According to DFT-PBEsol, In2SnI4 [No. 12] has a lattice constant a of 16.71 Å, a lattice constant b of 4.490 Å, a lattice constant c of 9.110 Å, a density of 4.754 g/cm³, a mean distance to the nearest neighbour of 3.187 Å and a β of the conventional cell of 119.0 °.